Calculated properties

Crystal, Symmetry, Case, Functional, Calculated bandgap [eV], expt.
ordered KMg0.5Zn0.5F3, Fm-3m, -, HSE06@PBE, 8.25, -
zinc blende GaAs, F-43m, -4.5% (111) biaxial strain, GW (G₀W₀@LDA), 1.07, "unstrained GaAs (cubic, F-43m): band gap = 1.42 eV (direct)"